First-principles data

Formula	Symmetry	Functional	Result
Ti₆Ga₂N	P4/mmm, #123	r2SCAN meta-GGA	ρλ product along the least favorable axis 25.1 ×10⁻¹⁶ Ω m²
SrGaSi	P-6m2, #187	r2SCAN meta-GGA	number of 4s electrons per gallium atom in filled states 1.1; centroid of the occupied Ga 4s PDOS (E_F = 0) -7.75 eV; number of 4p electrons per gallium atom in filled states 2.7; centroid of the occupied Ga 4p PDOS (E_F = 0) -3.32 eV; number of 3p electrons per silicon atom in filled states 3.3; centroid of the occupied Si 3p PDOS (E_F = 0) -3.21 eV